First-principles data

Within rev-vdW-DF2, the band of the C-C stretch of CH bonded to two C (mixed with the skeletal bend at CH bonded to two C; bend of CH bonded to two C; the 4th highest in wavenumber of 4 such; one mode per cell) at the reacting site after the step O-H* + SiPh(OMe)3 → O-SiPh(OMe)2* + MeOH on OH-terminated α-cristobalite SiO2(101) with 4.9 single Si-OH groups per nm² (supercell cross-section 1.6 nm²) (remark: not checked against measurements; the product may have lower forms) is found to have an absolute IR intensity A per cell (E-field perpendicular to the surface) of 0.2 km/mol.

Within rev-vdW-DF2, isolated nickel adatom on an unsupported 2H-MoSe2 monolayer is found to have a most stable charge state for EF at midgap of 0.00 e.

Within RPBE on r2SCAN+rVV10 geometries, lone molybdenum atom on a free-standing one-layer 1T-SnS2 membrane with two S vacancies, one in each face and as near each other as possible (remark: not checked against measurements) is found to have a barrier to cross the sheet from its landing position of 1.21 eV.

Within ωB97X-D3(BJ), the gas-phase reaction HCl + SiH3OSiOSiH3 → SiHCl(OSiH3)2 (second reactant: a molecular model of a twofold Si, which is a silylene; surface modeled: silica) is found to have a bond length r(H–Cl) (reactant 1, reacting bond) of 1.28 angstrom and a Mayer's bond order for the reacting hydrogen-chlorine bond in the first-listed reactant of 0.99.

Zr vacancy in Zr3Al [Pm-3m] was studied in RPBE + dilute-defect thermodynamics (remark: the same calculation in r2SCAN missed its lab check on diffusion in compounds), where its E_f^eff (300 °C, stoichiometric) equals 1.96 eV, its effective defect formation energy E_f,eff from the local Arrhenius slope of concentration at 300 °C, off-stoichiometric with 0.2 at.% excess Al equals 1.76 eV and its effective defect formation energy E_f,eff from the local Arrhenius slope of concentration at 300 °C, off-stoichiometric with 0.2 at.% excess Zr equals 2.16 eV.

An ordered monolayer of the phosphonic acid C11H25O4P (R-PO(OH)2 → RPO3H* + H*, R = 11-hydroxyundecyl, H* on a surface anion) on adsorbate-free α-Al2O3(0001) was studied in rev-vdW-DF2 (remark: this kind of calculation missed its lab check; at one density or more, protons moved, so the layer isn't quite the equation's product; at one density or more, includes a rearrangement of the surface), where its surface density that minimises the energy per adsorbed molecule (2.56, 3.41 and 5.11 compared) equals 2.56 molecules/nm².

the aqueous cleavage of the Si-C bond of Si(OH)3-CH2SiH3 (a cluster model of SiC or SiCO) by acid hydrolysis with H3O⁺ (2 further explicit waters, etchant at 1 mol/L, dissociative path) was studied in ωB97M-V/SMD//B3LYP-D4 (remark: this method missed its lab check; probably too high, as the hydronium must stay beside the bond), where its electronic energy of the reactant complex relative to the isolated reactants equals -37.9 kJ/mol, its electronic energy of the first transition state relative to the separated reactants (H transfer) equals 98.4 kJ/mol, its electronic energy of the first intermediate relative to the separated reactants (with the bond whole) equals 75.8 kJ/mol, its electronic energy of the second intermediate relative to the separated reactants (with the bond broken and nothing in its place) equals 53.9 kJ/mol, its E_elec of the Si–O bond-forming transition state TS3 relative to the sum of the isolated reactant energies equals 66.8 kJ/mol and its electronic energy of the product complex relative to the isolated reactants equals -100.2 kJ/mol.

Within r2SCAN ΔSCF on r2SCAN+rVV10 geometries, a C atom (bonded to 2 H, N and C; one of 2 alike) of intact adsorbed SiH3(NEt2) on bare CoSi2(111), ending in a Si-Co-Si trilayer (coverage 0.91 per nm²) (remark: not checked against measurements; at best metastable, as a reacted form is lower) is found to have a core-level C 1s binding-energy shift (relative to C bonded to 2 H, N and C in gaseous SiH3(NEt2), after adding the adsorbate-free surface's work function) of -0.43 eV, an initial-state part of the C 1s shift (relative to C bonded to 2 H, N and C in gaseous SiH3(NEt2), after adding the adsorbate-free surface's work function) of 1.73 eV and a final-state (screening) part of the C 1s shift (relative to C bonded to 2 H, N and C in gaseous SiH3(NEt2), after adding the adsorbate-free surface's work function) of -2.16 eV.